W2FeB2 (Immm), (011) surface by r²SCAN → workfunction 4.2 eV
TaTc (Pm-3m), (110) surface by r²SCAN → workfunction 4.7 eV
triclinic Li2Mg2Ag5(010) surface (P-1) by r²SCAN → workfunction 3.2 eV
tetragonal GeNbSe(001) surface (P4/nmm) by r²SCAN → workfunction 4.6 eV
α-Ca(100) surface by r2SCAN+rVV10 → workfunction 2.8 eV; vs measured: Ca (Fm-3m): work function 2.9 eV (approximate)
tetragonal Er5Tl3(310) surface (I4/mcm) by r2SCAN+rVV10 → workfunction 3.7 eV
orthorhombic MoTc2B(011) surface (Cmcm) by r²SCAN → workfunction 4.7 eV
Ca13Al14 (C2/m), (10-1) surface by r²SCAN → workfunction 2.7 eV
C15 CaPt2(111) surface by r2SCAN+rVV10 → workfunction 3.1 eV
tetragonal Ti2AuBe2(211) surface (P4/mbm) by PBEsol → workfunction 4.2 eV
tetragonal TiBe12(110) surface (I4/mmm) by r²SCAN → workfunction 4.8 eV
monoclinic Y3N2(010) surface (C2/m) by r2SCAN+rVV10 → workfunction 3.2 eV